PBEsol gives Sn6Ge5Si (P3m1) (-2.4% biaxial strain in the (0001) plane, other dimensions held) an electronic DOS in a window of about ±0.4 eV centered on the Fermi energy of 0.208 states/eV per atom and a mean in-plane stress (negative in compression) of -3.124 GPa.
r2SCAN+SOC gives Sc8AsP3Se4 (R-3m) an electronic DOS in a window of about ±0.4 eV centered on the Fermi energy of 0.391 states/eV per atom.
optB86b-vdW gives C20H20F6O4PS12 (P-1) an electronic DOS in a window of about ±0.4 eV centered on the Fermi energy of 0.068 states/eV per atom.
PBEsol+SOC predicts that Am (americium) (I4/mmm) has an electronic DOS in a window of about ±0.4 eV centered on the Fermi energy of 2.382 states/eV per atom, a maximum local spin moment of 5.663 μB and a maximum absolute local orbital moment of 0.627 μB.
PBEsol predicts that Hf2TiVO8 (Immm) (remark: doubtful) has an electronic DOS in a window of about ±0.4 eV centered on the Fermi energy of 0.285 states/eV per atom.
PBEsol predicts that Pb2HfNbO6 (P4/mmm) (P4/mmm-ordered, unlike-pair fraction 33%) has an electronic DOS in a window of about ±0.4 eV centered on the Fermi energy of 0.339 states/eV per atom and an energy per atom referenced to the Fm-3m atomic arrangement of -3.709 meV atom⁻¹.
mBEEF gives Ag5BiO5 (C2/m) an electronic DOS in a window of about ±0.4 eV centered on the Fermi energy of 0.327 states/eV per atom.
HSE12s gives Ba4AgAu2Bi (R-3m) an electronic DOS in a window of about ±0.4 eV centered on the Fermi energy of 0.514 states/eV per atom.